Simulation summary

## Ba4SO3 in P-43m, no. 215
BEEF-vdW results
bulk modulus: 40 GPa

## CsVS3 in P-1
MACE-MPA-0 (machine-learned potential) results
remark: doubtful: it relaxed to a cell whose proportions differ from the given one's by over 8%
bulk modulus: 22 GPa

## Ti4N4SO in Cm, no. 8
SevenNet-0 (machine-learned potential) results
bulk modulus: 42 GPa

## Cd3Y3Au2Ag in P-62m, no. 189
PBEsol results
bulk modulus: 87 GPa

## MnMoP2 in P63/mmc, no. 194
PBEsol results
bulk modulus: 205 GPa

## ordered Hf0.5Zr1.5Al in P-3m1, no. 164
HSE06 results
bulk modulus: 111 GPa

## K2LaBiSe4 in P2/m, no. 10
r2SCAN results
bulk modulus: 35 GPa

## LuTeH in P-6m2
SevenNet-l3i5 (machine-learned potential) results
bulk modulus: 90 GPa

## CaMgF4 in I41md, no. 109
GAM results
bulk modulus: 74 GPa

## CdHgSSe in P3m1
SG4 results
bulk modulus: 55 GPa

## Ti4FeNi in P4/mmm, no. 123
PET-OMat-S (machine-learned potential) results
bulk modulus: 140 GPa

## Ca3SiS in Imma, no. 74
r2SCAN results
bulk modulus: 41 GPa